DFT results

the sodium niobium selenide Na$_2$NbSe$_3$ (P6$_3$/mcm, hexagonal) (bands: r2scan, kelvin: 300) was studied in r2SCAN+DMFT on the frontier bands at 300 K, paramagnetic, where its band gap in the paramagnetic state (frontier-band DMFT) equals 0.0 eV and its long-lived local moment along one axis from paramagnetic DMFT on the frontier bands equals 0.5 μ_B. Within r2SCAN+DMFT on the frontier bands at 600 K, paramagnetic, MoOCl$_2$ (Immm, orthorhombic) is found to have a band gap in the paramagnetic state (frontier-band DMFT) of 0.0 eV and a long-lived local moment along one axis from paramagnetic DMFT on the frontier bands of 0.5 μ_B. Within r2SCAN+DMFT on the frontier bands at 600 K, paramagnetic, the calcium vanadium oxide Ca$_4$V$_3$O$_7$ (R$\bar{3}$, rhombohedral) (bands: r2scan, kelvin: 600) is found to have a band gap in the paramagnetic state (frontier-band DMFT) of 3.7 eV and a long-lived local moment along one axis from paramagnetic DMFT on the frontier bands of 3 μ_B. the potassium niobium selenide K$_7$Nb$_4$Se$_{12}$ (P$\bar{6}$2m, hexagonal) (bands: r2scan, kelvin: 600) was studied in r2SCAN+DMFT on the frontier bands at 600 K, paramagnetic, where its band gap in the paramagnetic state (frontier-band DMFT) equals 0.0 eV and its long-lived local moment along one axis from paramagnetic DMFT on the frontier bands equals 0.7 μ_B. the lanthanum molybdenum oxide LaMoO$_3$ (Pnma, orthorhombic) (bands: r2scan, kelvin: 600) was studied in r2SCAN+DMFT on the frontier bands at 600 K, paramagnetic, where its band gap in the paramagnetic state (frontier-band DMFT) equals 1.9 eV and its long-lived local moment along one axis from paramagnetic DMFT on the frontier bands equals 2.9 μ_B.